Q: What does r2SCAN+rVV10 give for monoclinic AsNaSe$_3$ (P2$_1$, no. 4)?
A: The m$_n$* at 10° to the bc-plane normal is 0.11 m0, the electron effective mass along b is 0.73 m0 and the effective mass of electrons at an angle of 10° to the crystallographic c axis is 1.0 m0.

Task: estimate the r2SCAN result for AgClO2Sr2 (R-3m).
Answer: electron eff. mass (ab plane) 0.96 m0 and electron effective mass m$_e$* along the c direction 0.50 m0

Task: estimate the r2SCAN result for Cu3O3F (P-1).
Answer: electron effective mass at 25° from [1$\bar{1}$0] 1.3 m0, electron effective mass at 16° from [10$\bar{1}$] 2.2 m0 and electron effective mass at 7° from [110] 2.9 m0

Q: What does r2SCAN+rVV10 give for GeAsP (P1)?
A: The effective mass of electrons at an angle of 7° to the crystallographic c axis is 0.18 m0, the electron effective mass at 15° from [110] is 0.24 m0 and the electron effective mass at 11° from [1$\bar{1}$0] is 0.38 m0.

Task: estimate the r2SCAN result for CsPuSnF6 (P1).
Answer: electron effective mass along a 9.9 m0

Task: estimate the r2SCAN+U result for orthorhombic MgMoNiO$_9$P$_2$ (Pnma, no. 62).
Answer: electron effective mass along b 5.8 m0 and electron effective mass along a 35 m0

Task: estimate the r2SCAN+rVV10 result for Rb3SiTe3 (C2/m).
Answer: effective mass of electrons at an angle of 3° to the crystallographic c axis 0.46 m0, electron effective mass along b 0.66 m0 and m$_n$* at 3° to the bc-plane normal 0.82 m0

Q: What does r2SCAN give for TlBiP2S7 (P21/c)?
A: The effective electron mass at 4° to the ab-plane normal is 1.0 m0, the electron effective mass along b is 2.0 m0 and the effective mass m$_n$* for electrons 4° away from the a axis is 4.2 m0.

Task: estimate the r2SCAN+rVV10 result for triclinic C$_5$H$_{16}$NO$_5$P (P$\bar{1}$, no. 2).
Answer: effective mass m$_n$* for electrons 15° away from the a axis 0.85 m0, electron effective mass at 17° from [1$\bar{1}$$\bar{1}$] 0.94 m0 and electron effective mass at 8° from [01$\bar{1}$] 1.1 m0

Task: estimate the r2SCAN+U result for trigonal BiInMnO$_6$ (P$\bar{3}$1c, no. 163).
Answer: electron eff. mass (ab plane) 0.35 m0 and electron effective mass m$_e$* along the c direction 0.52 m0

Task: estimate the r2SCAN+rVV10 result for monoclinic C$_{13}$H$_9$BrN$_4$ (Cc, no. 9).
Answer: electron effective mass at 5° from [101] 2.4 m0, electron effective mass along b 10 m0 and effective electron mass m*$_e$ (∥ [10$\bar{1}$]) 19 m0

Q: What does r2SCAN+U+rVV10 give for KZnMnBr5 (C2/c)?
A: The effective electron mass at 2° to the ab-plane normal is 0.36 m0, the electron effective mass along b is 0.39 m0 and the effective mass m$_n$* for electrons 2° away from the a axis is 0.48 m0.

Q: What does r2SCAN give for Sr2YAsO6 (R-3)?
A: The electron eff. mass (ab plane) is 0.55 m0 and the electron effective mass m$_e$* along the c direction is 0.59 m0.

Task: estimate the r2SCAN+rVV10 result for Rb3VTe3Se (R3m).
Answer: electron eff. mass (ab plane) 1.2 m0 and electron effective mass m$_e$* along the c direction 2.1 m0

Task: estimate the r2SCAN result for orthorhombic H$_2$O$_2$Zn (P2$_1$2$_1$2$_1$, no. 19).
Answer: electron effective mass along b 0.43 m0, electron effective mass along a 0.44 m0 and electron effective mass m$_e$* along the c direction 0.45 m0

Task: estimate the r2SCAN+U+rVV10 result for NaTi2I6 (C2).
Answer: effective mass m$_n$* for electrons 16° away from the a axis 2.6 m0, electron effective mass along b 2.6 m0 and effective electron mass at 16° to the ab-plane normal 8.9 m0

Q: What does r2SCAN give for hexagonal As$_3$Ca$_5$H (P6$_3$/mcm, no. 193)?
A: The electron eff. mass (ab plane) is 2.1 m0 and the electron effective mass m$_e$* along the c direction is 0.66 m0.

Q: What does r2SCAN+rVV10 give for monoclinic C$_4$H$_{20}$MnN$_4$Te$_2$ (C2/c, no. 15)?
A: The effective mass of electrons at an angle of 5° to the crystallographic c axis is 4.7 m0, the electron effective mass along b is 5.0 m0 and the m$_n$* at 5° to the bc-plane normal is 30 m0.

Q: What does r2SCAN give for LiCaAl3N4 (I41/a)?
A: The electron eff. mass (ab plane) is 0.71 m0 and the electron effective mass m$_e$* along the c direction is 0.76 m0.

Q: What does r2SCAN+U+rVV10 give for triclinic Cl$_6$RbTiTl$_2$ (P$\bar{1}$, no. 2)?
A: The electron effective mass at 10° from [110] is 3.7 m0, the electron effective mass at 10° from [1$\bar{1}$0] is 5.6 m0 and the effective electron mass at 5° to the ab-plane normal is 8.8 m0.

Q: What does r2SCAN+rVV10 give for monoclinic SiTe$_4$V$_2$ (P2$_1$/c, no. 14)?
A: The effective mass m$_n$* for electrons 4° away from the a axis is 1.1 m0, the effective electron mass at 4° to the ab-plane normal is 3.0 m0 and the electron effective mass along b is 4.7 m0.

Q: What does r2SCAN+rVV10 give for trigonal Ba$_2$Cd$_2$O$_2$SSe (P3m1, no. 156)?
A: The electron eff. mass (ab plane) is 0.22 m0 and the electron effective mass m$_e$* along the c direction is 0.47 m0.

Q: What does r2SCAN+rVV10 give for RbCuUTe3 (Cmcm)?
A: The electron effective mass m$_e$* along the c direction is 1.6 m0 and the electron effective mass along a is 1.8 m0.

Q: What does r2SCAN+rVV10 give for triclinic C$_{11}$H$_{16}$N$_2$O$_3$ (P$\bar{1}$, no. 2)?
A: The effective mass m$_n$* for electrons 4° away from the a axis is 40 m0.

Task: estimate the r2SCAN+U+rVV10 result for NaLiCoBr4 (I-4).
Answer: electron eff. mass (ab plane) 14 m0 and electron effective mass m$_e$* along the c direction 40 m0

Task: estimate the r2SCAN+U result for orthorhombic FeO$_6$Pd$_3$ (Cmmm, no. 65).
Answer: electron effective mass along a 0.74 m0, electron effective mass along b 0.75 m0 and electron effective mass m$_e$* along the c direction 1.6 m0

Task: estimate the r2SCAN+rVV10 result for orthorhombic AgCdCl$_5$Na$_2$ (Cmc2$_1$, no. 36).
Answer: electron effective mass m$_e$* along the c direction 0.39 m0, electron effective mass along a 0.40 m0 and electron effective mass along b 0.42 m0

Task: estimate the r2SCAN+rVV10 result for monoclinic Br$_6$S$_2$Sn$_5$ (C2/m, no. 12).
Answer: electron effective mass along b 0.25 m0, electron effective mass along a 0.56 m0 and electron effective mass perpendicular to the ab plane 28 m0

Task: estimate the r2SCAN+rVV10 result for rhombohedral KSeTeY (R3m, no. 160).
Answer: electron eff. mass (ab plane) 0.46 m0 and electron effective mass m$_e$* along the c direction 0.76 m0

Task: estimate the r2SCAN result for triclinic As$_2$Ba$_2$O$_7$ (P$\bar{1}$, no. 2).
Answer: electron effective mass at 13° from [1$\bar{1}$1] 0.46 m0, electron effective mass at 3° from [110] 0.54 m0 and electron effective mass at 27° from [1$\bar{1}$$\bar{1}$] 0.56 m0

Q: What does r2SCAN give for Cs2Cr2O7 (C2/c)?
A: The electron effective mass along a is 16 m0, the electron effective mass m$_e$* along the c direction is 19 m0 and the electron effective mass along b is 21 m0.

Q: What does r2SCAN+U give for orthorhombic F$_6$KMo (Immm, no. 71)?
A: The electron effective mass along a is 16 m0, the electron effective mass along b is 18 m0 and the electron effective mass m$_e$* along the c direction is 46 m0.